Sr₂Ge₃O₈ (110) surface (C2/m), O-terminated, with O and SrGe beneath
functional: r2SCAN
γ_surf: 0.60 J/m^2

CaAl₂O₄ (001) surface (P2₁/m), Ca-terminated, with 2 O beneath
functional: r2SCAN
γ_surf: 1.29 J/m^2

wurtzite HgSe (213̄0) surface, HgSe-terminated, with HgSe beneath
functional: r2SCAN+rVV10
γ_surf: 0.27 J/m^2

V₂C (100) surface (Pnma), V-terminated, with C beneath
functional: r2SCAN
γ_surf: 3.62 J/m^2

rhombohedral BaBiO₃ (112̄0) surface, O-terminated, with O and O beneath
functional: r2SCAN
γ_surf: 0.65 J/m^2

K₃OCl (100) surface (Pnma), terminated by 2 K, with Cl beneath
functional: r2SCAN+rVV10
remark: The ionisation energy lies outside the usual range, so it may be wrong
γ_surf: 0.35 J/m^2

BaNb₂V₂O₁₁ (0001) surface (R3̄m), terminated by a half layer of Ba, with O beneath
functional: r2SCAN
γ_surf: 0.54 J/m^2

CaAg₂F₄ (241) surface (Cmmm), terminated by 2 F, with CaAg₂ beneath
functional: r2SCAN
γ_surf: 0.30 J/m^2

Pr3Mn4Sn4 (Immm), (011) surface, ending in Pr over Mn and Sn
functional: r2SCAN
γ_surf: 0.96 J/m^2

BaMnO(BO₃) (Pnma), (001) facet, O-terminated, with B, 2 O, Ba and O beneath
functional: r2SCAN+U
γ_surf: 0.80 J/m^2

Ge3SeS2 (P21/m), (001) surface, ending in S over Ge
functional: r2SCAN+rVV10
γ_surf: 0.30 J/m^2

NASICON-type AgSn₂(PO₄)₃ (011̄2) surface, terminated by a half layer of AgO₂, with PO₂ beneath
functional: r2SCAN
γ_surf: 0.84 J/m^2

HfCo2Si2 (I4/mmm), (101) surface, ending in half a plane of Hf over Co
functional: r2SCAN
γ_surf: 2.78 J/m^2

AgZnScF6 (P-31c), (0001) surface, ending in half a plane of Ag over 3 F
functional: r2SCAN
γ_surf: 0.29 J/m^2

CsGaCl₄ (001) surface (Pnma), Cl-terminated, with Cl and CsCl₂ beneath
functional: r2SCAN+rVV10
γ_surf: 0.14 J/m^2

Ag₃O (101̄1) surface (P3̄1m), Ag-terminated, with O beneath
functional: r2SCAN
γ_surf: 1.15 J/m^2

SrSe2F10 (C2/c), (111) surface, ending in F over half a plane of F, F (out of SeF2), half a plane of F, half a plane of F, SeF (out of SeF2), half a plane of F, Se and Sr
functional: r2SCAN+rVV10
γ_surf: 0.31 J/m^2

AuSn3Se2 (I4/mmm), (110) surface, ending in AuSn3Se2 over AuSn3Se2
functional: r2SCAN+rVV10
γ_surf: 0.42 J/m^2

YZnGa (101̄0) surface (P6₃/mmc), ZnGa-terminated, with 2 Y beneath
functional: r2SCAN
γ_surf: 1.72 J/m^2

SrMo₃O₆(PO₄)₂ (101̄) surface (P2₁/m), O-terminated, with MoO₃ beneath
functional: r2SCAN+U
γ_surf: 0.68 J/m^2

Ba3Ga3N5 (C2/c), (100) surface, ending in Ba over Ba and 2 N
functional: r2SCAN
γ_surf: 0.62 J/m^2

Cr₂N (101̄0) surface (P3̄1m), terminated by a half layer of Cr₂N, with Cr₂N and Cr₂N beneath
functional: r2SCAN
γ_surf: 2.18 J/m^2

AgSc(SO₄)₂ (110) surface (C2/m), O-terminated, with S and O beneath
functional: r2SCAN
γ_surf: 0.67 J/m^2

Ag₃SnP₇ (100) surface (P2₁/m), Ag₂Sn-terminated, with 3 P beneath
functional: r2SCAN
γ_surf: 0.64 J/m^2